Computed values

Compound & Symmetry & Case & Functional & Remark & Defect formation energy [eV] \\
\hline
MgZr2N & R3m & neutral Mg vacancy, 28-atom cell, from the pure elements & HSE06 & doubtful: it includes the strain energy of another functional's geometry & 2.4 \\